1. BaSb2 in P21/m, No. 11, hole carriers: r2SCAN + spin-orbit coupling (remark: The undoped crystal's own electrons and holes change the coefficient by 10 μV/K or more up to 10²⁰ per cm³ at 300 K, up to 10²⁰ at 600 K and up to 10²⁰ at 900 K, and the second set's often at heavier doping and lower temperature too. Those values, of which some even have their sign reversed, hang on the overlap, and on giving electrons and holes the same relaxation time. r2SCAN can close a real gap. HSE06 gives these bands no gap) max. power factor/τ (T = 300 K) 4.3 ×10¹⁰ W/(m K² s), max. power factor/τ (T = 600 K) 8.9 ×10¹⁰ W/(m K² s), max. power factor/τ (T = 900 K) 9.6 ×10¹⁰ W/(m K² s)
2. Y2Ba2O5 in P4/mmm, No. 123, hole carriers: HSE06 + spin-orbit coupling max. power factor/τ (T = 300 K) 6.8 ×10¹⁰ W/(m K² s), max. power factor/τ (T = 600 K) 27 ×10¹⁰ W/(m K² s), max. power factor/τ (T = 900 K) 45 ×10¹⁰ W/(m K² s)
3. BaZr(AsO4)2 in C2/m, electrons: r2SCAN + spin-orbit coupling max. power factor/τ (T = 300 K) 7.5 ×10¹⁰ W/(m K² s), max. power factor/τ (T = 600 K) 14 ×10¹⁰ W/(m K² s), max. power factor/τ (T = 900 K) 20 ×10¹⁰ W/(m K² s)
4. BaGaAlSe4 in P4/nbm, electrons: HSE06 + spin-orbit coupling max. power factor/τ (Seebeck magnitude ≥ 100 μV/K, T = 300 K) 2.5 ×10¹⁰ W/(m K² s), max. power factor/τ (Seebeck magnitude ≥ 100 μV/K, T = 600 K) 7.1 ×10¹⁰ W/(m K² s), max. power factor/τ (Seebeck magnitude ≥ 100 μV/K, T = 900 K) 18 ×10¹⁰ W/(m K² s)
5. SrBa4O5 in I4/m, No. 87, conduction-band electrons: HSE06 + spin-orbit coupling max. power factor/τ (T = 300 K) 11 ×10¹⁰ W/(m K² s), max. power factor/τ (T = 600 K) 30 ×10¹⁰ W/(m K² s), max. power factor/τ (T = 900 K) 51 ×10¹⁰ W/(m K² s)
6. CdBaS2 in Pnma, No. 62, hole carriers: HSE06 + spin-orbit coupling max. power factor/τ (T = 300 K) 20 ×10¹⁰ W/(m K² s), max. power factor/τ (T = 600 K) 39 ×10¹⁰ W/(m K² s), max. power factor/τ (T = 900 K) 49 ×10¹⁰ W/(m K² s)
7. SrCd2As2 in P-3m1, electrons: HSE06 + spin-orbit coupling max. power factor/τ (T = 300 K) 3.4 ×10¹⁰ W/(m K² s), max. power factor/τ (T = 600 K) 11 ×10¹⁰ W/(m K² s), max. power factor/τ (T = 900 K) 21 ×10¹⁰ W/(m K² s)
8. GaMgAgSe3 in Cm, No. 8, conduction-band electrons: HSE06 + spin-orbit coupling max. power factor/τ (T = 300 K) 1.6 ×10¹⁰ W/(m K² s), max. power factor/τ (T = 600 K) 5.5 ×10¹⁰ W/(m K² s), max. power factor/τ (T = 900 K) 16 ×10¹⁰ W/(m K² s)
9. Ga2Sr3P4 in Pnnm, No. 58, conduction-band electrons: r2SCAN + spin-orbit coupling (remark: The undoped crystal's own electrons and holes change the coefficient by 10 μV/K or more up to 10¹⁸ per cm³ at 900 K, and the second set's often at heavier doping and lower temperature too. Those values hang on the gap, and on giving electrons and holes the same relaxation time. r2SCAN usually makes a gap too narrow. HSE06 gives these bands a gap of 1.20 eV) max. power factor/τ (T = 300 K) 11 ×10¹⁰ W/(m K² s), max. power factor/τ (T = 600 K) 24 ×10¹⁰ W/(m K² s), max. power factor/τ (T = 900 K) 35 ×10¹⁰ W/(m K² s)
10. α-WSnO4, conduction-band electrons: HSE06 + spin-orbit coupling max. power factor/τ (T = 300 K) 9.8 ×10¹⁰ W/(m K² s), max. power factor/τ (T = 600 K) 22 ×10¹⁰ W/(m K² s), max. power factor/τ (T = 900 K) 31 ×10¹⁰ W/(m K² s)
11. C6H8BKN4 in Cmc21, No. 36, conduction-band electrons: HSE06 + spin-orbit coupling max. power factor/τ (T = 300 K) 6.0 ×10¹⁰ W/(m K² s), max. power factor/τ (T = 600 K) 13 ×10¹⁰ W/(m K² s), max. power factor/τ (T = 900 K) 17 ×10¹⁰ W/(m K² s)
12. Ag2SiS3 in P21/c, No. 14, conduction-band electrons: r2SCAN + spin-orbit coupling max. power factor/τ (Seebeck magnitude ≥ 100 μV/K, T = 900 K) 10 ×10¹⁰ W/(m K² s)
13. Zn3TeSe2 in Cc, No. 9, conduction-band electrons: r2SCAN + spin-orbit coupling max. power factor/τ (T = 300 K) 1.4 ×10¹⁰ W/(m K² s), max. power factor/τ (T = 600 K) 3.8 ×10¹⁰ W/(m K² s), max. power factor/τ (T = 900 K) 6.8 ×10¹⁰ W/(m K² s)
14. aragonite-type BaCO3, hole carriers: r2SCAN + spin-orbit coupling max. power factor/τ (T = 300 K) 14 ×10¹⁰ W/(m K² s), max. power factor/τ (T = 600 K) 21 ×10¹⁰ W/(m K² s), max. power factor/τ (T = 900 K) 22 ×10¹⁰ W/(m K² s)
15. TaAg3Te4 in P-43m, No. 215, conduction-band electrons: HSE06 + spin-orbit coupling max. power factor/τ (T = 300 K) 13 ×10¹⁰ W/(m K² s), max. power factor/τ (T = 600 K) 23 ×10¹⁰ W/(m K² s), max. power factor/τ (T = 900 K) 28 ×10¹⁰ W/(m K² s)
16. monoclinic In2Ge2O7, hole carriers: HSE06 + spin-orbit coupling max. power factor/τ (T = 300 K) 19 ×10¹⁰ W/(m K² s), max. power factor/τ (T = 600 K) 31 ×10¹⁰ W/(m K² s), max. power factor/τ (T = 900 K) 34 ×10¹⁰ W/(m K² s)
17. SmKCs2Cl6 in Fm-3m, No. 225, hole carriers: r2SCAN + spin-orbit coupling max. power factor/τ (T = 300 K) 20 ×10¹⁰ W/(m K² s), max. power factor/τ (T = 600 K) 24 ×10¹⁰ W/(m K² s), max. power factor/τ (T = 900 K) 24 ×10¹⁰ W/(m K² s)
18. BaTi4(PO4)6 in R-3, holes: r2SCAN + spin-orbit coupling (remark: The holes are so heavy that they may hop rather than move in bands, which the calculation assumes) max. power factor/τ (T = 300 K) 4.4 ×10¹⁰ W/(m K² s), max. power factor/τ (T = 600 K) 4.8 ×10¹⁰ W/(m K² s), max. power factor/τ (T = 900 K) 5.1 ×10¹⁰ W/(m K² s)
19. AsTeSe in C2/m, No. 12, hole carriers: HSE06 + spin-orbit coupling max. power factor/τ (Seebeck magnitude ≥ 100 μV/K, T = 300 K) 17 ×10¹⁰ W/(m K² s)
20. RhSbAs in P21/c, No. 14, hole carriers: HSE06 + spin-orbit coupling max. power factor/τ (T = 300 K) 27 ×10¹⁰ W/(m K² s), max. power factor/τ (T = 600 K) 71 ×10¹⁰ W/(m K² s), max. power factor/τ (T = 900 K) 100 ×10¹⁰ W/(m K² s)
21. Ga2ZnTe3S in P1, No. 1, conduction-band electrons: r2SCAN + spin-orbit coupling max. power factor/τ (Seebeck magnitude ≥ 100 μV/K, T = 300 K) 2.1 ×10¹⁰ W/(m K² s), max. power factor/τ (Seebeck magnitude ≥ 100 μV/K, T = 600 K) 19 ×10¹⁰ W/(m K² s)
22. Sr(NO3)2 in Pa-3, holes: HSE06 + spin-orbit coupling (remark: The holes are so heavy that they may hop rather than move in bands, which the calculation assumes) max. power factor/τ (T = 300 K) 12 ×10¹⁰ W/(m K² s), max. power factor/τ (T = 600 K) 11 ×10¹⁰ W/(m K² s), max. power factor/τ (T = 900 K) 9.8 ×10¹⁰ W/(m K² s)
23. La2NCl3 in Ibam, No. 72, hole carriers: r2SCAN + spin-orbit coupling max. power factor/τ (T = 300 K) 6.6 ×10¹⁰ W/(m K² s), max. power factor/τ (T = 600 K) 14 ×10¹⁰ W/(m K² s), max. power factor/τ (T = 900 K) 15 ×10¹⁰ W/(m K² s)
24. CuLuO2 in P63/mmc, No. 194, hole carriers: r2SCAN + spin-orbit coupling max. power factor/τ (T = 300 K) 42 ×10¹⁰ W/(m K² s), max. power factor/τ (T = 600 K) 59 ×10¹⁰ W/(m K² s), max. power factor/τ (T = 900 K) 66 ×10¹⁰ W/(m K² s)